Computed values

Mg2HgZn5S8 [P3m1] | r²SCAN+rVV10 | mh* (harmonic average over directions): 0.589 mₑ
rubidium silver iodide Rb₃AgI₂ [No. 71] | DFT-LDA | mh* (harmonic average over directions): 1.621 mₑ | arithmetic mean of the Voigt and Reuss shear moduli: 5.49 GPa | Young's modulus (Voigt–Reuss–Hill average): 14.42 GPa | Hill-averaged Poisson ratio: 0.314 | polycrystalline longitudinal sound velocity: 2.281 km s⁻¹
CaY2F8 [C2/m] | r²SCAN+D3(BJ) | mh* (harmonic average over directions): 5.641 mₑ
HgMg2SSe2 [P3m1] | DFT (PBEsol) | mh* (harmonic average over directions): 0.212 mₑ | arithmetic mean of the Voigt and Reuss shear moduli: 15.14 GPa | Young's modulus (Voigt–Reuss–Hill average): 41.34 GPa | elastic stiffness constant C11: 77.39 GPa | elastic stiffness constant C12: 41.73 GPa
Li2TlRhO4 [P2/m] | N12 | mh* (harmonic average over directions): 1.385 mₑ
Na2 S1 Se3 Sn1 Zn1 [No. 8] | r2SCAN meta-GGA (remark: doubtful) | mh* (harmonic average over directions): 1.094 mₑ
RbNa4CuO2Se [P4/mmm] | DFT-LDA | mh* (harmonic average over directions): 0.720 mₑ
thallium gallium aluminum phosphide TlGaAlP₃ [No. 156] | SCAN+rVV10 | mh* (harmonic average over directions): 0.186 mₑ
In4AsP3 [Cm] | r2SCAN meta-GGA | mh* (harmonic average over directions): 0.163 mₑ | max. Γ phonon freq. (computed cell): 322.9 cm⁻¹ | ΔH_mix relative to InP (P63mc) and InAs (P63mc): 4.589 meV atom⁻¹
calcium indium tin oxide CaIn₂SnO₆ [No. 146] | r2SCAN meta-GGA (remark: doubtful) | mh* (harmonic average over directions): 3.084 mₑ
intermetallic MgZrIrTl [No. 216] | DFT (PBEsol) | mh* (harmonic average over directions): 0.492 mₑ | arithmetic mean of the Voigt and Reuss shear moduli: 35.05 GPa | Young's modulus (Voigt–Reuss–Hill average): 96.96 GPa | elastic stiffness constant C11: 150.1 GPa | elastic stiffness constant C12: 132.5 GPa
Cs2 I5 S1 Ta1 [No. 107] | optB88-vdW | mh* (harmonic average over directions): 0.808 mₑ
As1 Ba4 Bi1 Hg2 Sb2 [No. 6] | HSE06 hybrid DFT (remark: doubtful) | mh* (harmonic average over directions): 0.301 mₑ
mercury aluminum selenide HgAl₂Se₂ [No. 166] | r2SCAN meta-GGA | mh* (harmonic average over directions): 0.633 mₑ
magnesium zinc selenide MgZn₂Se₃ [No. 157] | DFT (PBEsol) | mh* (harmonic average over directions): 0.337 mₑ | arithmetic mean of the Voigt and Reuss shear moduli: 21.68 GPa | Young's modulus (Voigt–Reuss–Hill average): 57.82 GPa | elastic stiffness constant C11: 88.34 GPa | elastic stiffness constant C12: 45.59 GPa
LiCu3TiS4 [P-43m] | HLE17 | mh* (harmonic average over directions): 1.002 mₑ
rubidium potassium sulfide RbKS [No. 216] | HLE17 (remark: doubtful) | mh* (harmonic average over directions): 3.924 mₑ
Cd1 Se1 Te4 Zn4 [No. 160] | r²SCAN+D4 | mh* (harmonic average over directions): 0.309 mₑ
indium gallium phosphide In₃Ga₂P₅ [No. 119] | r2SCAN meta-GGA | mh* (harmonic average over directions): 0.195 mₑ
indium gallium vanadium oxide InGaV₂O₈ [No. 12] | N12 | mh* (harmonic average over directions): 2.085 mₑ | ΔH_mix relative to InVO₄ (Cmcm) and GaVO₄ (Cmcm): -0.246 meV atom⁻¹
Al2 I2 S1 Se1 [No. 2] | r²SCAN+D3(BJ) (remark: doubtful) | mh* (harmonic average over directions): 0.843 mₑ
Al6 N1 P5 [No. 25] | r2SCAN meta-GGA | mh* (harmonic average over directions): 0.423 mₑ
beryllium lead zinc telluride Be₂PbZnTe₄ [No. 156] | DFT (PBEsol) (remark: doubtful: the gap is so narrow that the bands may be inverted) | mh* (harmonic average over directions): 0.397 mₑ
barium palladium telluride BaPdTe [No. 109] | N12 | mh* (harmonic average over directions): 0.481 mₑ